Computed values

ordered WS1.5Te0.5 (space group #12), two-dimensional (2D) nanosheet, 2 layers by BEEF-vdW → harmonic mean of the directional hole effective masses 0.765 mₑ
nickel selenide (NiSe) (space group #164), two-dimensional (2D) nanosheet, 1 layer by LDA → cleavage energy 0.27 J/m^2
GeSbScTe4 (space group #8) by r2SCAN+rVV10 → cell length a 7.288 angstrom, cell length b 4.205 angstrom, unit-cell parameter c 13.85 angstrom, density 5.956 g/cc, average nearest-neighbor distance 2.927 angstrom, average distance between Ge and its 6 nearest neighbours 2.985 angstrom
ordered In0.5Al0.5P0.5As0.5 (space group #24), Ge substituting for Al, 1 in 8 by r2SCAN+D3(BJ)-ATM → ΔE_sub 2.18 eV
tetragonal H4IN by r2SCAN+D3(BJ) → average electron effective mass 0.30 mₑ
double perovskite La2O6RhZn, (010) slab, 8.5 Å film by PBEsol → total magnetic moment per atom 0.10 Bohr magnetons per atom
BiO6VZn2 (space group #2), As substituting for O (site 1 of 6), 1 in 24 by HSE06 → cell length a 5.907 angstrom, cell length b 6.840 angstrom, unit-cell parameter c 7.249 angstrom, average distance from the impurity site to its closest neighbour 2.320 angstrom, relative change in volume per atom 5.825 %
AsRuSb (space group #14), (010) slab, 16.1 Å film by r2SCAN → average nearest-neighbor distance 2.501 angstrom, slab thickness d between the centres of the outermost atoms 14.87 angstrom, minimum nearest-neighbour distance 2.348 angstrom
In3GaSe2S2 (space group P3m1) by r2SCAN+D3(BJ) → cell length a 3.873 angstrom, unit-cell parameter c 32.91 angstrom
rhombohedral molybdenum disulphide, Si substituting for Mo, 1 in 12 by rVV10 (remark: doubtful: the moment doesn't fit the electron count, so bands are partly filled on this k-mesh) → net spin magnetization integrated over the cell 1.873 μ_B, largest on-site spin moment 0.226 μ_B
PtS8Sn3 (space group #166), neutral Pt-on-S antisite (next to 3 Sn), 24-atom cell by r2SCAN+rVV10 → calculated largest energy gap near the Fermi level 0.771 eV, calculated gap between the highest occupied and lowest unoccupied levels 0.771 eV
CoNi2Pd (space group #187), (11-20) slab, 5.1 Å film by vdW-DF-C09 → calculated energy gap 0.00 eV
NbNiSi2 (space group P4/nmm), (100) surface, 3.5 Å film by TM → largest on-site spin moment 0.000 μ_B
Cu3AgSn2S4Se2 (space group P1) by TM (remark: doubtful: it includes the strain energy of another functional's geometry) → formation energy referenced to the Cmc21 phases of Ag2SnS2Se and Cu2SnS2Se 1.342 meV/atom
Al2O6PbZr (space group #164), (10-10) slab, 11.9 Å film by r2SCAN+rVV10 → E_vac − E_CBM 2.95 eV
Al2AuGaLa (space group #44), (100) slab, 6.5 Å film by PBEsol → WF 3.94 eV